| formula | symmetry | system | method | binding energy from the valence band top [eV] |
|---|---|---|---|---|
| barium copper scandium selenide (BaCuScSe3) | Cmcm | scandium 2p3/2 core state | HSE06 | 399.87 |
| mullite-type Ga4Bi2O9 | - | gallium 2p3/2 core state | HSE06 | 1111.79 |